Simulation summary

Task: estimate the DFT (r2SCAN) result for Nb5WPtAl (space group Pmm2).
Answer: density of states within about 0.4 eV of the Fermi level 1.102 states/eV per atom and energy of mixing from W6PtAl and Nb6PtAl in the Pm-3 structure 16.52 meV/atom